Within DFT-r2SCAN, HfPdPb (Pnma, #62) is found to have a density of states within about 0.4 eV of the Fermi level of 0.483 states/eV per atom. Within SCAN+rVV10, ZrTiTa12W2 (Fm-3) is found to have a density of states within about 0.4 eV of the Fermi level of 0.979 states/eV per atom. CrSnS2 (R-3m, #166) (magnetic ordering: 120° spiral) was studied in DFT-HSE06, where its density of states within about 0.4 eV of the Fermi level equals 0.184 states/eV per atom, its largest spin moment on one atom equals 2.731 μB and its energy relative to the parallel start equals -1.189 meV per Cr atom. triiron boride (I-42m, #121) was studied in BLYP, where its density of states within about 0.4 eV of the Fermi level equals 0.919 states/eV per atom, its spin polarisation near the Fermi level equals -0.37 % and its largest spin moment on one atom equals 1.824 μB. Within HSE12s+SOC, La2Cu2O5 (Pbam, #55) is found to have a density of states within about 0.4 eV of the Fermi level of 0.186 states/eV per atom. Within DFT-PBEsol, CoRu2Ni3GeSi5 (P4mm, #99) is found to have a density of states within about 0.4 eV of the Fermi level of 0.508 states/eV per atom. HfMo2Si3C6 (P3m1, #156) was studied in TASK (remark: doubtful: the average over energy may be far from the value at the Fermi level itself, and can even change the other way), where its density of states within about 0.4 eV of the Fermi level equals 0.352 states/eV per atom. Ni2AgPb (I4/mmm, #139) was studied in WC, where its density of states within about 0.4 eV of the Fermi level equals 0.637 states/eV per atom. LaCo2Ge2 (I4/mmm, #139) was studied in DFT-PBEsol, where its density of states within about 0.4 eV of the Fermi level equals 0.844 states/eV per atom. Within DFT (LDA), Pt2Ni3TiAl6 (Amm2) (+2.25% uniaxial strain along [100]) (remark: doubtful: the average over energy may be far from the value at the Fermi level itself, and can even change the other way) is found to have a density of states within about 0.4 eV of the Fermi level of 0.474 states/eV per atom. Within DFT-PBEsol, MnPd11 (Immm, #71) ((110)-layered antiferromagnetic order) is found to have a density of states within about 0.4 eV of the Fermi level of 1.447 states/eV per atom, a largest spin moment on one atom of 3.859 μB and an energy relative to the ferromagnetic start of -29.02 meV per Mn atom. MgZr2ScRu2 (I4mm, #107) was studied in TPSS, where its density of states within about 0.4 eV of the Fermi level equals 0.650 states/eV per atom. Within HSEsol, IrAlO4 (Pmmm) (Pmmm order with 0% unlike pairs) is found to have a density of states within about 0.4 eV of the Fermi level of 0.185 states/eV per atom, a spin polarisation near the Fermi level of 30.78 % and a largest spin moment on one atom of 0.595 μB. Pb4N2Se (Cmcm, #63) was studied in mTASK, where its density of states within about 0.4 eV of the Fermi level equals 0.052 states/eV per atom. W2Ir4CuNi (P4/nmm, #129) was studied in DFT-PBEsol, where its density of states within about 0.4 eV of the Fermi level equals 0.678 states/eV per atom. Within DFT-PBEsol, YSiGe (P6/mmm, #191) is found to have a density of states within about 0.4 eV of the Fermi level of 0.538 states/eV per atom. Within DFT-HSE06, Ag3AuIn5Sn3 (Cm, #8) is found to have a density of states within about 0.4 eV of the Fermi level of 0.325 states/eV per atom. Within DFT-r2SCAN, UMo2 (Cmcm, #63) is found to have a density of states within about 0.4 eV of the Fermi level of 1.750 states/eV per atom. Within r2SCAN+D3(BJ), ordered Hf0.8Zr0.2S1.8Te0.2 (P3m1, #156) is found to have a density of states within about 0.4 eV of the Fermi level of 0.170 states/eV per atom. Within DFT-r2SCAN, Sc3SnO2 (P63/mmc, #194) is found to have a density of states within about 0.4 eV of the Fermi level of 0.459 states/eV per atom. Within r2SCAN-L, dicobalt arsenide (I4/mmm, #139) (remark: doubtful) is found to have a density of states within about 0.4 eV of the Fermi level of 0.802 states/eV per atom. PdPt3Si4 (Cm, #8) was studied in DFT (LDA), where its density of states within about 0.4 eV of the Fermi level equals 0.254 states/eV per atom. Ti2Mo2SSe7 (P3m1) was studied in rev-vdW-DF2, where its density of states within about 0.4 eV of the Fermi level equals 0.306 states/eV per atom. Ca8Ni3Pt (Pm, #6) (-0.8% uniaxial deformation along [001]) was studied in DFT-r2SCAN, where its density of states within about 0.4 eV of the Fermi level equals 0.704 states/eV per atom, its energy relative to the unstrained cell equals 0.269 meV/atom and its uniaxial stress, positive in tension equals -0.325 GPa. RuIr3O8 (Immm, #71) (under biaxial strain of -3% in the (100) plane) was studied in vdW-DF, where its density of states within about 0.4 eV of the Fermi level equals 0.484 states/eV per atom, its energy relative to the unstrained cell equals 28.75 meV/atom and its mean in-plane stress, positive in tension equals -14.43 GPa. VW3O8 (Immm, #71) was studied in DFT-PBEsol, where its density of states within about 0.4 eV of the Fermi level equals 0.391 states/eV per atom, its spin polarisation near the Fermi level equals 2.15 % and its largest spin moment on one atom equals 0.851 μB. BaCu4Se3 (Cmcm) (+3% biaxial strain in the (100) plane) was studied in BEEF-vdW, where its density of states within about 0.4 eV of the Fermi level equals 0.087 states/eV per atom. Ca3Mn2CoRu3Sb6 (F222, #22) was studied in WC (remark: doubtful), where its density of states within about 0.4 eV of the Fermi level equals 0.663 states/eV per atom, its spin polarisation near the Fermi level equals -6.49 % and its largest spin moment on one atom equals 2.917 μB. Within HSE12, NbMoWReSe8 (Pmm2, #25) (under biaxial strain of +0.75% in the (010) plane) is found to have a density of states within about 0.4 eV of the Fermi level of 0.239 states/eV per atom. Within DFT-HSE06, ReSTe (Cm, #8) is found to have a density of states within about 0.4 eV of the Fermi level of 0.187 states/eV per atom. Within DFT-HSE06, Fe13Ge3 (Pm-3m, #221) is found to have a density of states within about 0.4 eV of the Fermi level of 0.338 states/eV per atom, a spin polarisation near the Fermi level of -31.36 % and a largest spin moment on one atom of 3.116 μB. Within DFT-HSE06, TaRuCoGa (P-42m) is found to have a density of states within about 0.4 eV of the Fermi level of 0.220 states/eV per atom, a spin polarisation near the Fermi level of 69.96 % and a largest spin moment on one atom of 1.530 μB.